Computed values

compound, space group, case, method, result, experiment
HfSiO4 (hafnium orthosilicate), I4_1/amd, -, r²SCAN, theoretical density 6.97 g/cc; E_compound − E_competing phases -41 meV atom⁻¹, "density = 6.97 g/cm³ (hafnon, calculated from X-ray cell, synthetic)"
Ba8Mn13O40Pd3, P-1, -, r²SCAN+U, ΔHf -2.08 eV/atom, -
CuS2 (copper disulfide), C2, -, r²SCAN+rVV10, ΔHf -0.05 eV/atom, -
Mn3SbTe2, P6_3/mmc, -, r²SCAN, maximum local magnetic moment 4.31 μ_B; magnetization 0.33 T; modulus of the electron spin polarization P(EF) 83 %; ferromagnetic stabilization energy relative to the lowest competing magnetic order -73 meV per magnetic atom, -
BNbS, P6_3/mmc, -, r²SCAN+rVV10, theoretical density 5.36 g/cc; E_compound − E_competing phases -42 meV atom⁻¹; E_coh per atom 6.46 eV/atom; N(EF) 0.10 per eV per atom, -
Co3Zn, P6_3/mmc, -, GGA-PBE, magnetic moment per atom 1.17 μ_B/atom, -
PdPt2S6, P-31m, -, HSE06+D3, volume 16.6 A^3/atom, -
Mn3Ni2O8, P-1, -, r²SCAN+U, ΔHf -1.67 eV/atom, -
monoclinic vanadium(III) oxide, -, "double counting: following, kelvin: 600", "PBEsol+DMFT at 600 K, paramagnetic", PM-phase electronic gap within DMFT 0.0 eV; m*/m_DFT from DMFT 6.6; Sommerfeld constant per formula unit calculated within DMFT 99.0 mJ/(mol K²); largest long-lived local moment of the paramagnet along a single axis from dynamical mean-field theory 1.8 μ_B; largest instantaneous local magnetic moment along one axis from DMFT 2.11 μ_B, "V2O3 (monoclinic, C2/c): optical gap = 0.66 eV (low-temperature insulating phase)"
AgAlCl5, C2/m, kelvin: 600, "PBEsol+DMFT on the frontier bands at 600 K, paramagnetic", band gap in the paramagnetic state (frontier-band DMFT) 3.1 eV; persistent local magnetic moment along one axis in the paramagnetic state (frontier-band DMFT) 1 μ_B; single-axis instantaneous local moment (frontier-band DMFT) 1 μ_B, -
tetragonal tungsten(VI) oxide, P4/nmm, -, r²SCAN+rVV10, bulk modulus 176 GPa, WO3 (P21/c): bulk modulus = 27 GPa
Cs2MnV2O6Cl2, Cmm2, -, r²SCAN+U, maximum local magnetic moment 4.07 μ_B; magnetization 0.00 T; ferromagnetic stabilization energy relative to the lowest competing magnetic order -16 meV per magnetic atom, -